Computed values

At the hybrid DFT (HSE06) level, TaW2N3 (space group R32) (on the lattice of TaV2N3) shows a calculated band gap of 0.00 eV.
According to rev-vdW-DF2, 1T-TaS$_{2}$ (-1.5% uniaxial strain along [11-20]) has a density of states within about 0.2 eV of the Fermi level of 0.475 states/eV per atom, a mean Fermi velocity of 5.487 10⁵ m/s, an energy relative to the unstrained cell of 2.296 meV/atom and a uniaxial stress, positive in tension of -2.562 GPa.